compound; space group; theory; result
SnCr₂Mo₃V₄; Cm; PBE; formation energy 0.0 eV per atom
YKFr₂Cl₆; C2/m; r²SCAN0; "theoretical least direct gap 7.50 eV; density 3.71 g/cm³; energy above competing phases -29 meV/atom"
Cd₃Mg₁₄Ba₂; R3̄m; r²SCAN; volume 26 Å³ per atom
tetragonal ScKRb₂F₆; -; r²SCAN; formation energy -3.6 eV per atom